Computed values

BaSrSi(100) surface (Pnma), 16.8 Å film | HISS+SOC | EA 1.43 eV
In3SeF7, two-dimensional (2D) nanosheet | DFT-HSE06 (remark: doubtful) | EA 3.99 eV
Cd3HgSe4(010) surface (Pmn21), 14.9 Å film | DFT-PBEsol | EA 4.86 eV
zinc monoxide(010) surface (Pbca), 9.6 Å film | r2SCAN+D4 | EA 4.44 eV [experiment: ZnO (wurtzite, P63mc): electron affinity 4.35 eV]
RbGeO6I(11-20) surface (P312), 5.1 Å film | DFT-r2SCAN | EA 4.27 eV
GST-124, two-dimensional (2D) nanosheet | DFT-PBEsol (remark: doubtful) | EA 4.70 eV
CdSn4Te5(110) surface (I4), 20.9 Å film | TASK | EA 3.94 eV
chromium selenide bromide, sulfur-for-selenium substitution in a sheet, 1 in 12 | DFT-r2SCAN | EA 5.69 eV
InGa2TeSe2 (Cm), two-dimensional (2D) nanosheet, 2 layers | rev-vdW-DF2 (remark: doubtful) | EA 4.37 eV
AgZnGaS3(010) surface (Cm), 9.5 Å film | DFT-r2SCAN | EA 3.87 eV
SrCoAsO6(11-20) surface (P312), 9.7 Å film | DFT-HSE06 | EA 5.99 eV
Bi2Sb2S3Te3, sheet | r2SCAN+rVV10 | EA 4.87 eV